Computed values

We ran r2SCAN+rVV10 on a neutral S atom on As's site in clean GaAs(111)A-(2×2) surface (1.66 nm² slab cell) (remark: this method missed its lab check; may include the trapping of the dopant's carrier) and found that its ΔE_seg(6→2, 3-fold site), negative = favourable is -0.60 eV and its fourth-layer segregation energy, referenced to the sixth layer, negative if favourable is -0.10 eV.